ordered Bi2SSe0.5Te1.5 [Imm2] by PBEsol => volume 29.6 Å³ per atom
Lu2Cu2SrPbS6 [Amm2] by HSE06 => computed band gap 2.59 eV
V-Rh compound V7Rh [I4/mmm], -3% biaxial strain in the (001) plane, other dimensions held by MACE-MPA-0 (machine-learned potential) => energy relative to the unstrained cell 37.82 meV/atom, mean in-plane stress, positive in tension -16.01 GPa
Ga4Al3P3As4 [Imm2] by HSE12 => computed smallest direct gap 2.243 eV